r2SCAN meta-GGA gives ZrAl2O5 in #63 a volume of 9.5 Å³ per atom.

r2SCAN+U gives VY2O5 in #15 (remark: the magnetic order is undecided) a net magnetic moment of 0.12 μB per atom.

r2SCAN+rVV10 predicts that Ta2VBi in Cm has a net magnetic moment of 0.00 μB per atom.

r2SCAN meta-GGA predicts that the (21-37) facet of Mn2Ti4Mg in #166 has a surface energy of 1.87 J/m².

r2SCAN meta-GGA gives AlB2 in #191 a volume of 8.5 Å³ per atom.

r2SCAN meta-GGA gives Sn2Ca in #166 a bulk modulus of 41 GPa.

HSE06 hybrid DFT predicts that GaCuCs2At6 in #8 has a calculated least direct gap of 1.15 eV.

r2SCAN+rVV10 predicts that La2SbO5 in #2 has a formation energy of -2.98 eV per atom.

r2SCAN meta-GGA gives Ga2Mg2O3 in #194 a volume of 12.3 Å³ per atom.

r2SCAN meta-GGA gives InLiGe2 in #194 a volume of 21.7 Å³ per atom.

r2SCAN+U gives V2MnO4F2 in #136 a density of 4.49 g/cm³ and an energy above competing phases of 74 meV/atom.

r2SCAN+rVV10 gives the (110) facet of Cd3BeAu4 in #139 (remark: perhaps lowered by a distortion) a surface energy of 0.95 J/m².

r2SCAN+rVV10 predicts that TiMgLuH7 in #6 has a net magnetic moment of 0.00 μB per atom.

HSE06 hybrid DFT gives RuLaSiO5 in #2 a largest atomic moment of 1.16 μB, a magnetisation of 0.00 T and a lead of parallel spins over the best other order of -2 meV per magnetic atom.

r2SCAN+U gives WAl2O6 in #136 a net magnetic moment of 0.00 μB per atom.

r2SCAN meta-GGA gives the (11-21) facet of Be5BO5N in #156 (remark: may be polar) a surface energy of 2.06 J/m².

r2SCAN meta-GGA predicts that NbIn2O3 in #4 has a net magnetic moment of 0.04 μB per atom.

AMSET (on r2SCAN's bands) predicts that Ga27As25N2 in P1 has a mobility of electrons in the cell of 6740.2 cm²/(V s) and a mobility of holes in the cell of 352.8 cm²/(V s).

DFT (PBEsol) gives Al3NiMn4Ti2 in #166 a bulk modulus of 175 GPa.

HSE06 hybrid DFT predicts that CdBr2Cl3 in P-1 has a calculated least direct gap of 1.87 eV and a calculated band gap with spin-orbit coupling of 1.81 eV.

r2SCAN+rVV10 predicts that ThLaCaB3N6 in #2 has a shear modulus of 62 GPa and a Young's modulus of 162 GPa.

r2SCAN+U+rVV10 predicts that CrMnF7 in #66 has a volume of 14.8 Å³ per atom.

r2SCAN meta-GGA gives the (01-13) surface of Cs3AgI2 in P-3m1 a work function of 2.27 eV.

r2SCAN+rVV10 predicts that the (20-1) facet of BiIn2BaSb in #10 has a surface energy of 0.58 J/m².